DFT results

Task: estimate the DFT (PBE) result for a monoclinic Pt3Se4Te2(010) slab in C2/m, no. 12 (thickness t = 5.8 Å).
Answer: workfunction 5.29 eV